Calculated properties

Crystal & Symmetry & Case & Theory & Result & experiment \\
\hline
CoNiGe & P3m1 & on the lattice of PdNiGe & PBE & direction-averaged resistivity scaling figure of merit (ρ_0λ) 11.21 10⁻¹⁶ Ω m²; ρ_0λ within the basal plane 9.996 10⁻¹⁶ Ω m²; ρ_0 × λ (∥ c) 14.82 10⁻¹⁶ Ω m² & - \\
alpha-NiS & P63/mmc & on the lattice of NiAs & PBE & direction-averaged resistivity scaling figure of merit (ρ_0λ) 8.338 10⁻¹⁶ Ω m²; ρ_0λ within the basal plane 10.90 10⁻¹⁶ Ω m²; ρ_0 × λ (∥ c) 5.671 10⁻¹⁶ Ω m² & - \\
NiRhCo2 & P3m1 & - & PBEsol & direction-averaged resistivity scaling figure of merit (ρ_0λ) 6.739 10⁻¹⁶ Ω m²; ρ_0λ within the basal plane 5.834 10⁻¹⁶ Ω m²; ρ_0 × λ (∥ c) 9.775 10⁻¹⁶ Ω m² & - \\
γ-MoC & P-6m2 & - & PBE & direction-averaged resistivity scaling figure of merit (ρ_0λ) 16.75 10⁻¹⁶ Ω m²; ρ_0λ within the basal plane 15.62 10⁻¹⁶ Ω m²; ρ_0 × λ (∥ c) 19.57 10⁻¹⁶ Ω m²; Hill-averaged Poisson ratio 0.215; v_L (polycrystal) 8.857 km/s; polycrystalline transverse sound velocity 5.337 km/s & MoC (hexagonal): Poisson's ratio = 0.204 \\
NiAgPt2 & R-3m, #166 & lattice parameters set to NiAgCu2 values & PBEsol & direction-averaged resistivity scaling figure of merit (ρ_0λ) 6.359 10⁻¹⁶ Ω m²; ρ_0λ within the basal plane 5.174 10⁻¹⁶ Ω m²; ρ_0 × λ (∥ c) 11.73 10⁻¹⁶ Ω m² & - \\
CaCo2Ge2 & I4/mmm, #139 & lattice parameters set to CaPd2Ge2 values & PBEsol & direction-averaged resistivity scaling figure of merit (ρ_0λ) 13.37 10⁻¹⁶ Ω m²; ρ_0λ within the basal plane 13.03 10⁻¹⁶ Ω m²; ρ_0 × λ (∥ c) 14.12 10⁻¹⁶ Ω m² & - \\